cubic CuI(110)/BaHfN2(001) junction; r²SCAN+rVV10; W_sep: 0.833 J/m2; shortest distance across the interface: 1.83 Å; interface dipole: 2.01 eV
LiF(100)/LaCuOSe(100) junction, coincidence cell 2; r²SCAN+rVV10; W_sep: 0.480 J/m2; shortest distance across the interface: 2.24 Å; interface dipole: -0.216 eV
I41/amd ZrSiO4(110) on R-3m CuRhO2(01-12); r²SCAN+rVV10; W_sep: 1.08 J/m2; shortest distance across the interface: 2.06 Å; interface dipole: 0.0416 eV
SrTiO3(110)/Sr2Nb2O7(010) junction; r²SCAN+rVV10; W_sep: 1.10 J/m2; shortest distance across the interface: 2.39 Å; interface dipole: 0.100 eV
ThNi2(10-11)/AlN(10-10) junction; r²SCAN+rVV10 (remark: this method failed a lab check: work of separation); W_sep: 2.94 J/m2
KMgF3(100)/PbZrO3(100) junction; r²SCAN+rVV10; W_sep: 0.729 J/m2; shortest distance across the interface: 2.00 Å; interface dipole: 0.0519 eV
R-3m Ti8C5(01-12) on Fm-3m PbS(100); r²SCAN+rVV10 (remark: this method failed a lab check: work of separation); W_sep: 2.30 J/m2
TaC(100)/Pb(111) junction, coincidence cell 2; r²SCAN+rVV10; W_sep: 1.07 J/m2; shortest distance across the interface: 2.69 Å; work function of TaC minus that of Pb: -0.0436 eV
Ru5Si3(100)/AlN(10-10) junction; r²SCAN+rVV10 (remark: this method failed a lab check: work of separation); W_sep: 2.78 J/m2
TaSb2(001)/monoclinic ZrO2(11-1) junction; r²SCAN+rVV10 (remark: this method failed a lab check: work of separation); W_sep: 1.61 J/m2
KF(100)/PbTe(100) junction; r²SCAN+rVV10; W_sep: 0.264 J/m2; shortest distance across the interface: 2.54 Å; interface dipole: -1.40 eV
Ti3AlC2(0001)/GaAs(111)B junction; r²SCAN+rVV10 (remark: this method failed a lab check: work of separation); W_sep: 3.72 J/m2
SrF2(111)/hexagonal CdS(0001)B junction, coincidence cell 3; r²SCAN+rVV10; W_sep: 0.606 J/m2; shortest distance across the interface: 2.49 Å; interface dipole: -0.611 eV
Pnnm CuSe2(001) on P63mc GaN(10-10), fit 2; r²SCAN+rVV10 (remark: this method failed a lab check: work of separation); W_sep: 1.38 J/m2
F-43m ZnTe(110) on F-43m GaN(110); r²SCAN+rVV10; W_sep: 1.08 J/m2; shortest distance across the interface: 2.01 Å; interface dipole: 0.0670 eV
TaC(100)/LaZn5(10-10) junction; r²SCAN+rVV10; W_sep: 1.73 J/m2; shortest distance across the interface: 2.04 Å; work function of TaC minus that of LaZn5: -0.613 eV
KErS2(10-14)/BaMgF4(010) junction; r²SCAN+rVV10; W_sep: 0.766 J/m2; shortest distance across the interface: 2.26 Å; interface dipole: 0.551 eV
BaMg2Bi2(10-11)/SrMg2Bi2(10-11) junction; r²SCAN+rVV10; W_sep: 0.974 J/m2; shortest distance across the interface: 2.93 Å; interface dipole: -0.190 eV
Li2O(111)/BeO(0001)A junction; r²SCAN+rVV10; W_sep: 1.23 J/m2; shortest distance across the interface: 1.67 Å; interface dipole: -1.10 eV
CsCl(110)/BaS(100) junction; r²SCAN+rVV10; W_sep: 0.310 J/m2; shortest distance across the interface: 3.35 Å; interface dipole: -0.273 eV
NbC(100)/Sr4P2O(001) junction; r²SCAN+rVV10 (remark: this method failed a lab check: work of separation); W_sep: 0.793 J/m2
Fm-3m CaF2(111) on P4bm Ba2TiSi2O8(100); r²SCAN+rVV10; W_sep: 0.508 J/m2; shortest distance across the interface: 2.24 Å; interface dipole: 0.235 eV
SnF4(001)/cubic CsPbBr3(100) junction; r²SCAN+rVV10; W_sep: 0.249 J/m2; shortest distance across the interface: 3.27 Å; interface dipole: 1.99 eV
NaCl(100)/BaCO3(101) junction; r²SCAN+rVV10; W_sep: 0.356 J/m2; shortest distance across the interface: 2.40 Å; interface dipole: 0.902 eV
CaF2(111)/WSe2(0001) junction; r²SCAN+rVV10; W_sep: 0.250 J/m2; shortest distance across the interface: 3.07 Å; interface dipole: 0.183 eV
Ag(110)/ZnAl2O4(110) junction; r²SCAN+rVV10 (remark: this method failed a lab check: work of separation); W_sep: 0.935 J/m2
ScTaO4(110)/MgSe2(110) junction; r²SCAN+rVV10; W_sep: 0.839 J/m2; shortest distance across the interface: 2.02 Å; interface dipole: -0.438 eV
Ia-3 In2O3(100) on Fm-3m Rb2PtCl6(100); r²SCAN+rVV10; W_sep: 0.661 J/m2; shortest distance across the interface: 2.57 Å; interface dipole: 2.01 eV
BeO(10-10)/Sm2O2Te(103) junction; r²SCAN+rVV10; W_sep: 1.54 J/m2; shortest distance across the interface: 1.66 Å; interface dipole: 0.338 eV
tetragonal YSi2(001)/TiCoSb(110) junction; r²SCAN+rVV10 (remark: this method failed a lab check: work of separation); W_sep: 2.69 J/m2
KBr(110)/HgCdTe2(112) [zincblende (110)] junction, coincidence cell 3; r²SCAN+rVV10; W_sep: 0.411 J/m2; shortest distance across the interface: 2.81 Å; interface dipole: -0.946 eV
YCu5(10-10)/MgSiN2(120) junction; r²SCAN+rVV10 (remark: this method failed a lab check: work of separation); W_sep: 3.05 J/m2